Formula	Space group	Theory	Wavenumber of the lowest-lying optical phonon at the Brillouin zone centre (negative if imaginary) [cm-1]
Ru4PtNi	Cmmm	HSE06	124.6
HgHfPd	P4/nmm	SevenNet-l3i5 (machine-learned potential)	43.69